LaPbO2Cl (P2_1/m), (010) slab, 8.2 Å thick layer
functional: WC
valence band maximum below the vacuum level: 5.12 eV

CoSbS3 (C2/m), nanosheet, 1-layer
functional: r2SCAN+rVV10
valence band maximum below the vacuum level: 5.23 eV

Cs2PdH2 (Pnnm), (001) slab, 16.3 Å thick layer
functional: HISS+SOC
valence band maximum below the vacuum level: 3.34 eV

BaSn2O3 (Imma), (001) slab, 15.4 Å thick layer
functional: DFT (r2SCAN)
valence band maximum below the vacuum level: 4.46 eV

MgNiO3 (R-3), (0001) slab, 9.0 Å thick layer
functional: DFT-PBEsol
valence band maximum below the vacuum level: 7.45 eV

geikielite (MgTiO3), (10-11) slab, 16.7 Å thick layer
functional: DFT-PBEsol
valence band maximum below the vacuum level: 6.23 eV

ordered TlBr0.8I0.2 (C2/m), (110) slab, 8.9 Å thick layer
functional: HSEsol
valence band maximum below the vacuum level: 6.00 eV

LiMgInO3 (Imm2), (010) slab, 4.3 Å thick layer
functional: MGGAC
valence band maximum below the vacuum level: 5.75 eV

ZnMoF6 (R-3), (11-20) surface, 10.4 Å film
functional: r2SCAN+rVV10
valence band maximum below the vacuum level: 6.15 eV

Ga4AlP3As2 (R3m), (11-20) slab, 3.9 Å thick layer
functional: hybrid DFT (HSE06)
valence band maximum below the vacuum level: 6.01 eV

Na3AuO2 (P4_2/mnm), (100) slab, 4.8 Å thick layer
functional: DFT (r2SCAN)
valence band maximum below the vacuum level: 3.32 eV

InAl3As2Sb2 (P3m1), (11-20) slab, 4.2 Å thick layer
functional: HSE03
valence band maximum below the vacuum level: 5.70 eV

SnGeSSe (Pmmn), (100) slab, 8.0 Å thick layer
functional: DFT-PBEsol
valence band maximum below the vacuum level: 4.64 eV

Cs2In2As2O (C2/m), (110) surface, 12.1 Å film
functional: DFT (LDA)
valence band maximum below the vacuum level: 3.52 eV

TiS3 (Cmcm), nanosheet, N = 2 layers
functional: rVV10
valence band maximum below the vacuum level: 5.52 eV

Ge2Si3 (C2/c), (110) surface, 9.3 Å film, hydrogen-capped
functional: DFT (r2SCAN)
valence band maximum below the vacuum level: 4.89 eV